Simulation summary

Calculations on Lu at the Ag position (LuAg) in Heusler LiAg₂In (substitution level 1/16) with vdW-DF-C09 yield a near-Fermi-level density of states (DOS, window half-width ≈ 0.4 eV) of 0.337 states/eV per atom.
With PBEsol, we obtain for Ge substituting for In in CuInSe2 in R3m (1 in 7) a near-Fermi-level density of states (DOS, window half-width ≈ 0.4 eV) of 0.175 states/eV per atom.
With r²SCAN, we obtain for a neutral vacancy on the Al sublattice (VAl) (site 1 of 3) in D023 ZrAl₃ (supercell size: 40 atoms) a near-Fermi-level density of states (DOS, window half-width ≈ 0.4 eV) of 0.301 states/eV per atom.
With r²SCAN, we obtain for C at the N position (CN) in trigonal ZrAlN₂ in P3̄m1, #164 (doped with 25% carbon) a near-Fermi-level density of states (DOS, window half-width ≈ 0.4 eV) of 0.191 states/eV per atom.
With r²SCAN, we obtain for rock-salt InP in Fm-3m (remark: doubtful) a near-Fermi-level density of states (DOS, window half-width ≈ 0.4 eV) of 0.439 states/eV per atom.
With PW91, we obtain for Cu substituting for Pt (next to 4 Ni, 4 Pd and 4 Pt) in PdCoPt3Ni3 in P-4m2 (16.7% Cu) a near-Fermi-level density of states (DOS, window half-width ≈ 0.4 eV) of 1.217 states/eV per atom, a spin polarization near the Fermi level of -50.11 %, a net spin magnetisation per cell of 9.774 μB and a maximum site-projected spin moment of 1.888 μB.
With PBEsol, we obtain for a neutral Se-on-Te antisite (SeTe) in trigonal PtSeTe in P3m1, #156 (supercell size: 27 atoms) (remark: doubtful) a near-Fermi-level density of states (DOS, window half-width ≈ 0.4 eV) of 0.324 states/eV per atom.
With PBE, we obtain for a neutral Ti vacancy in Ti2MoAl in Fm-3m (32-atom cell) a near-Fermi-level density of states (DOS, window half-width ≈ 0.4 eV) of 0.758 states/eV per atom.